Simulation summary

AuSb3O6 (P2/m)
functional: TM
calculated VBM–CBM gap: 0.21 eV

Mn-Co-Al-Cd compound MnCo4Al2Cd (Pmmm), in the unit cell of MnCo4Al2In
functional: HSE06
calculated VBM–CBM gap: 0.00 eV

potassium cadmium titanium oxide K2CdTiO4 (I-4), [001]–[110] shear strain: +3.38%
functional: DD-RSH-CAM
calculated VBM–CBM gap: 6.38 eV

strontium hafnium platinum oxide Sr2HfPtO6 (Fm-3m), at p = 5 GPa
functional: DD-RSH-CAM
calculated VBM–CBM gap: 5.00 eV

ScCu7O12 (Im-3)
functional: SG4
calculated VBM–CBM gap: 0.00 eV

lutetium silver silicide LuAgSi (P-62m), [1-100]–[11-20] shear strain: +3.38%
functional: revTPSS
calculated VBM–CBM gap: 0.00 eV

lead cadmium selenide Pb3CdSe4 (P4/mmm), ε_[110] = -3%, uniaxial
functional: PBEsol
calculated VBM–CBM gap: 0.00 eV

cesium barium fluoride Cs2BaF4 (I4/mmm), in the unit cell of Cs2SrF4
functional: HSE06
calculated VBM–CBM gap: 7.26 eV

Mg-Sc-Ni compound Mg4Sc5Ni (P4/mmm), ε_[001] = +1%, uniaxial
functional: HSE06
calculated VBM–CBM gap: 0.00 eV

Cd2GeSe4 (Fmm2)
functional: M06-SX
calculated VBM–CBM gap: 2.48 eV

BaFe2As4O14 (C2/c)
functional: DD-r2SCANH
remark: not the ground state
calculated VBM–CBM gap: 4.77 eV

barium rhenium fluoride BaReF6 (R-3)
functional: HSE06
calculated VBM–CBM gap: 4.07 eV

Sc-Ag-Zn compound ScAgZn2 (Fm-3m)
functional: HSE12s
calculated VBM–CBM gap: 0.00 eV

cesium vanadium iodide CsVI6 (F-43m)
functional: TPSS
calculated VBM–CBM gap: 0.00 eV

orthorhombic perovskite BiInO3 (Pna21), ε_[010] = -1.6%, uniaxial
functional: r2SCAN
calculated VBM–CBM gap: 3.43 eV

TaB (Cmcm), +0.5% biaxial strain in the (001) plane
functional: r2SCAN
calculated VBM–CBM gap: 0.00 eV
lab value: unstrained TaB (Cmcm): band gap 0 eV (a metal, no gap)

Y-Zn-Cd compound Y2Zn2Cd (P4/mbm)
functional: HSE06
calculated VBM–CBM gap: 0.00 eV

Ba-Au-Tl-In compound Ba2Au6Tl5In (Pm)
functional: HSE06
calculated VBM–CBM gap: 0.00 eV

cesium indium fluoride Cs3InF6 (Fm-3m)
functional: HSE06
calculated VBM–CBM gap: 7.12 eV

Li-Rh-Ga compound Li2RhGa (F-43m), biaxial ε_∥ = -1.2%, (001) plane
functional: HSE12s
calculated VBM–CBM gap: 0.00 eV

BaEuAg2Cu2Ge4 (C222), ε_[001] = -1%, uniaxial
functional: HSE06
calculated VBM–CBM gap: 0.00 eV

B2ClBr5 (Pm), at 2 GPa
functional: HSE06+D3
calculated VBM–CBM gap: 4.73 eV

tin lead selenide SnPb4Se5 (R-3m), +2.4% strain along the [1-100] axis, no transverse cell relaxation
functional: HSE06
calculated VBM–CBM gap: 0.49 eV

indium tin sulfide In4SnS4 (Pa-3), in the unit cell of In4SnSe4
functional: HSE06
calculated VBM–CBM gap: 1.79 eV

Be2F3I (Cm), ε_[010] = +1%, uniaxial
functional: DD-RSH-CAM
calculated VBM–CBM gap: 8.47 eV

CH4N2Se (P4/nmm)
functional: GLLB-SC
calculated VBM–CBM gap: 6.10 eV

barium copper nickel phosphide Ba2CuNi3P8 (P-4m2), ε_[110] = -2.4%, uniaxial
functional: PBEsol+DMFT
calculated VBM–CBM gap: 0.00 eV

C4H10O (P1), at p = 3 GPa
functional: HSE06+D3(BJ)
calculated VBM–CBM gap: 8.04 eV

wurtzite MgSe
functional: HSE06@PBE
calculated VBM–CBM gap: 3.56 eV
lab value: MgSe (zinc blende, F-43m): band gap 4.05 eV (300 K)

ordered In0.8Al0.2P0.6Sb0.4 (Imm2), in the unit cell of Ga4AlP3Sb2
functional: PBEsol
calculated VBM–CBM gap: 0.37 eV

Ag-Cu compound AgCu (P4/mmm), ε_[110] = -2.25%, uniaxial
functional: WC
calculated VBM–CBM gap: 0.00 eV

Cd-Sn-Bi compound CdSnBi2 (P4/mmm)
functional: HSE06
calculated VBM–CBM gap: 0.00 eV